Computed values

formula, symmetry, theory, formation energy from the elements [eV/atom], lab value
V3O2Te4, "C2/m, #12", r2SCAN+rVV10, -1.1, -
GaRh2, "I4/mmm, #139", r²SCAN, -0.4, -
WMnN2, "Pbcm, #57", r²SCAN, -0.6, -
PuIrSn, P-62m, r²SCAN, -0.8, -
Ni2O3H3Cl, "R-3m, #166", r2SCAN+U, -1.2, -
Cu2ThSrGe2, "P-3m1, #164", r²SCAN, -0.6, -
Sn2Al2Sr, "P-3m1, #164", r²SCAN, -0.3, -
AuAlSn, C2/m, r²SCAN, -0.2, -
Ba2WS5, I4mm, r2SCAN+rVV10, -1.5, -
CuSiF6, P-1, r²SCAN, -2.8, -
SnInZn4, "F-43m, #216", r²SCAN, 0.2, -
Y2EuS4, "Pnma, #62", r²SCAN, -2.5, -
ZrNbSi, Pnma, r²SCAN, -0.8, -
GaAgSe2, "Pmn21, #31", r2SCAN+rVV10, -0.4, "GaAgSe2 (I-42d): formation enthalpy -239.4 kJ/mol (298 K, EMF)"
Pb2Rb3Br2Cl5, "I4/mmm, #139", r2SCAN+rVV10, -1.7, -
Fe8CrSc3, "R3m, #160", r²SCAN, -0.1, -
BaRh(BO3)2, R-3, r²SCAN, -2.2, -
GaRh5Mg4, "P4/mmm, #123", r²SCAN, -0.6, -
Al3Th, "P63/mmc, #194", r²SCAN, -0.4, formation enthalpy -26.7 kcal/mol (298 K)
CuMg2Ge, "P21/m, #11", r²SCAN, -0.1, -
Ca2Au2Ga, C2/m, r²SCAN, -0.8, -
HoCeH2I4, "P-6m2, #187", r2SCAN+rVV10, -1.4, -
Ag2IrLa3, "Cmmm, #65", r²SCAN, -0.4, -
BaSr4Ga2, Cmmm, r²SCAN, -0.2, -